When unstrained GaP (F-43m) is measured, the Poisson's ratio is 0.31 (single crystal), the longitudinal speed of sound is 6.32 km/s (298 K) and the transverse speed of sound is 3.75 km/s. When unstrained GaP (zincblende, F-43m) is measured, the Debye temperature is 456 K. r2SCAN+D3(BJ) gives gallium monophosphide (space group P6₃mc, no. 186) (on the lattice of InP) a C33 of 88.34 GPa, a C44 of 36.72 GPa, a Poisson's ratio (Voigt–Reuss–Hill average) of -0.008, a v_L (polycrystal) of 4.913 km s⁻¹, a S-wave velocity of the polycrystalline material of 3.488 km s⁻¹ and a Debye temperature Θ_D from the average sound velocity of 383.2 K. PBE+D3(BJ) gives SnZrNb2S8 (space group P3m1) a C33 of 48.61 GPa and a C44 of 15.58 GPa. GFN1-xTB (tight binding) predicts that CuAgCl₂ (space group R3̄m, no. 166) has a C33 of 101.1 GPa and a C44 of 25.45 GPa. DFT (PBEsol) gives molybdenum mononitride (space group P6₃mc, no. 186) a C33 of 629.4 GPa, a C44 of 37.95 GPa, a Poisson's ratio (Voigt–Reuss–Hill average) of 0.403, a v_L (polycrystal) of 6.727 km s⁻¹, a S-wave velocity of the polycrystalline material of 2.717 km s⁻¹ and a Debye temperature Θ_D from the average sound velocity of 405.2 K. PBE+D3(BJ) gives ordered AlSe₀.₅S₀.₅ (space group P3̄m1, no. 164) a C33 of 37.55 GPa, a C44 of 8.85 GPa and a Poisson's ratio (Voigt–Reuss–Hill average) of 0.250. DFT (PBEsol) gives InScO₃ (space group R32, no. 155) a C33 of 234.8 GPa, a C44 of 69.81 GPa, a Poisson's ratio (Voigt–Reuss–Hill average) of 0.326, a v_L (polycrystal) of 6.904 km s⁻¹, a S-wave velocity of the polycrystalline material of 3.511 km s⁻¹ and a Debye temperature Θ_D from the average sound velocity of 509.4 K. DFT (PBE) gives TiWN (space group P31m) a C33 of 448.6 GPa and a C44 of 152.3 GPa. Experimentally, BP (F-43m) has a Poisson's ratio of 0.19. rev-vdW-DF2 predicts that boron monophosphide (space group P6̄m2, no. 187) has a C33 of 28.98 GPa, a C44 of 6.67 GPa and a Poisson's ratio (Voigt–Reuss–Hill average) of 0.230.